DFT results

Dy(OH)2Cl (P21/m), (100) surface
functional: r2SCAN+rVV10
γ_surf: 0.56 J/m2

cubic Nb12AlGe2Sb (Fm-3), (100) surface
functional: PBEsol
γ_surf: 2.28 J/m2

tetragonal PrPd5Cu2 (I4/mmm), (116) surface
functional: PBEsol
γ_surf: 1.61 J/m2

trigonal KLa4Ti3NbO15 (P-3), (10-10) surface
functional: r2SCAN
γ_surf: 1.14 J/m2

hexagonal PrPd2Al3 (P6/mmm), (11-20) surface
functional: r2SCAN
γ_surf: 1.52 J/m2

orthorhombic ScNiSi2 (Cmcm), (001) surface, no spin
functional: r2SCAN
γ_surf: 1.56 J/m2

rocksalt SnTe (Fm-3m), (110) surface
functional: r2SCAN+rVV10
γ_surf: 0.41 J/m2

Nb (Im-3m), (321) surface
functional: r2SCAN
γ_surf: 2.42 J/m2
experimental value: Nb (Im-3m): mean surface energy = 2.1 J/m² (high temperature, printed temperature unit doubtful)

cubic TiAu2Cd (Fm-3m), (111) surface, another cut
functional: PBEsol
γ_surf: 1.40 J/m2

rocksalt CsCl (Fm-3m), (110) surface
functional: r2SCAN+rVV10
γ_surf: 0.23 J/m2

CaH2 (Fm-3m), (110) surface
functional: r2SCAN
γ_surf: 0.55 J/m2

cubic Nb6GeSb (Pm-3), (111) surface
functional: r2SCAN
γ_surf: 2.02 J/m2

hexagonal La2O3, (11-22) surface
functional: r2SCAN
γ_surf: 1.00 J/m2

tetragonal BeH2 (I-42d), (112) surface
functional: r2SCAN
γ_surf: 0.43 J/m2

SnP (I4mm), (101) surface
functional: r2SCAN
γ_surf: 0.35 J/m2

rhombohedral La4Ti3O12 (R-3), (0001) surface
functional: r2SCAN
γ_surf: 0.92 J/m2

LiMgAlH6 (P321), (11-21) surface
functional: r2SCAN
remark: may be polar
γ_surf: 0.73 J/m2

NaCl-type SnSe, (210) surface
functional: r2SCAN+rVV10
remark: perhaps lowered by a distortion
γ_surf: 0.33 J/m2

rocksalt PbTe, (311) surface
functional: r2SCAN+rVV10
γ_surf: 0.44 J/m2

zincblende BAs, (211) surface
functional: r2SCAN
remark: may be polar
γ_surf: 1.91 J/m2

zincblende ZnSe (F-43m), (110) surface
functional: r2SCAN
γ_surf: 0.43 J/m2
experimental value: surface energy = 0.6 J/m² ((110) face, fracture energy, fracture experiments)

orthorhombic Ho2ScTaO7 (Imma), (031) surface
functional: r2SCAN
γ_surf: 1.24 J/m2

NaSn2P2 (R-3m), (01-12) surface
functional: r2SCAN
γ_surf: 0.55 J/m2

La3Mg2Ag3Cd (Amm2), (122) surface
functional: r2SCAN
γ_surf: 0.91 J/m2

cubic ThRu3C (Pm-3m), (221) surface
functional: r2SCAN
γ_surf: 2.31 J/m2

Sn4P3S (Pm-3m), (100) surface
functional: r2SCAN
γ_surf: 0.39 J/m2

K2NiF4 (I4/mmm), (001) surface
functional: r2SCAN+U
γ_surf: 0.23 J/m2

tetragonal ThPd2Si2 (I4/mmm), (112) surface
functional: PBEsol
γ_surf: 1.64 J/m2